Calculated properties

HISS gives a Si vacancy near the interface of HfO2/SiO2 on Si(110) (6.5 Å into the Si from interface 1, the upper (110) face of Si against SiO2, at a site bonded to 4 Si, Fermi level at the VBM of Si, against Si) (remark: one site in one model; a nearby site is lower; a lower state of another sort isn't counted; a broken-symmetry spin state; not checked against measurements) a formation energy (charge 0) of 3.98 eV. HISS gives interstitial oxygen close to the interface of m-ZrO2(001) with amorphous SiO2 (4.1 Å into the amorphous SiO2 from interface 1, bonded to 2 Si at charge 0, bonded to 2 Si at charge -2, Fermi level at the VBM of monoclinic ZrO2, against O2 molecules) (remark: one site in one model; the defect moves or rebonds away from this site; not checked against measurements) a formation energy (charge 0) of 1.27 eV and a formation energy (charge -1) of 5.37 eV. DD-PBE0 gives interstitial O in amorphous InGaZnO4 (cooled at 270 K/ps) (at a site where it rests at charge 0 as a peroxide ion, with O bonded to Zn at 2.00 Å, In at 2.09 Å, and O bonded to In at 2.12 Å, Zn at 2.27 Å, Zn at 2.32 Å, Fermi level at the conduction band minimum, against ½O2) (remark: a learned potential made the glass; not checked against measurements, and a related check on crystals missed; one site in one model; includes a lasting rearrangement of the glass) a formation energy (charge -2) of -2.62 eV. HSE06 predicts that amorphous indium tin oxide (In:Sn = 5:1 in atomic ratio) with interstitial hydrogen (3-site average, 1 In and 1 Sn neighboring the hydroxyl O, E_F = E_C, ½H2 reference) (remark: a learned potential made the glass; not checked against measurements) has a formation energy (charge +1) of -1.31 eV. optB88-vdW//rev-vdW-DF2 predicts that Ni(cyclo[CCHCHCHCH])Cp adsorbed on Ni/Si-terminated NiSi(010) (axes b < a < c) (remark: the same calculation in rev-vdW-DF2 missed its lab check; an adsorbate's ring lies on the surface, and has nearly left its metal) has a formation energy (against Ni(s), CH4(g) and H2(g)) of 9.64 eV. optB88-vdW//rev-vdW-DF2 gives NH2 adsorbed on Ir(111) precovered with 2.9 CH2CHCH2 per nm² (1.03 nm² cell) (remark: the same calculation in rev-vdW-DF2 missed its lab check on clean surfaces) a formation energy (against NH3(g) and H2(g)) of -0.22 eV and a change in adsorption energy from the clean surface (positive if weaker) of 0.25 eV. RPBE//rev-vdW-DF2 gives SiH2Cl/RhSi(011) (MnP-type, b < a < c setting, Si-terminated) with 8.8 Cl/nm² preadsorbed (A = 1.58 nm²) (remark: the same calculation in rev-vdW-DF2 missed its lab check on clean surfaces; the layer rearranges into a higher form than its reference, and a lower one may exist; an adsorbed state may be short-lived) a formation energy (against SiH4(g), HCl(g) and H2(g)) of 0.12 eV and a change in adsorption energy from the clean surface (positive if weaker) of 1.47 eV. rev-vdW-DF2 gives CH3NC(CH2)N adsorbed on Al-terminated NiAl(100) (remark: this method missed its lab check) a formation energy (against CH4(g), NH3(g) and H2(g)) of 0.90 eV. RPBE//rev-vdW-DF2 predicts that H* on Sc-precovered, Al/Sc-terminated Al3Sc(111) (6.9 Sc*/nm²) (A = 1.16 nm²) (remark: the same calculation in rev-vdW-DF2 missed its lab check on clean surfaces; the program warned about an electronic state) has a formation energy (against H2(g)) of -0.98 eV and a change in adsorption energy from the clean surface (positive if weaker) of -0.68 eV. optB88-vdW//rev-vdW-DF2 predicts that CH on δ-Ni2Si(100) in the b < a < c setting, Ni-terminated, precovered with Si (15.3 nm⁻²) (A = 1.05 nm²) (remark: the same calculation in rev-vdW-DF2 missed its lab check on clean surfaces) has a formation energy (against CH4(g) and H2(g)) of 0.42 eV and a change in adsorption energy from the clean surface (positive if weaker) of -1.14 eV. rev-vdW-DF2 gives HCO on Ru(0001) with 2.0 preadsorbed CH2CHCHCH2 per nm² (A = 1.02 nm²) (remark: this method missed its lab check on clean surfaces; an adsorbed state may be short-lived) a formation energy (against CH4(g), H2O(g) and H2(g)) of 1.08 eV. r2SCAN gives a near-interface V_O in the nitrided-SiO2-on-Si(001) system (depth 2.7 Å in a-SiO2 from interface 1, site with 2 Si bonds, Fermi level at the Si valence-band maximum, referenced to O2 molecules) (remark: one site in one model; not checked against measurements) a formation energy (charge +2) of 8.60 eV, a formation energy (charge +1) of 7.23 eV and a formation energy (charge 0) of 5.41 eV.